{"formula": "HfPd2Zn", "sg": "P4/mmm", "xc": "r2SCAN", "atomic volume [A^3/atom]": 16.2}
{"formula": "In5Rh6Ta", "sg": "Cmmm", "xc": "r2SCAN", "ε″ (interband, 0.5 eV)": 28, "ε″ (interband, 0.75 eV)": 17, "ε″ (interband, 1 eV)": 23, "ε″ (interband, 1.25 eV)": 29, "ε″ (interband, 1.5 eV)": 22, "ε″ (interband, 2 eV)": 20}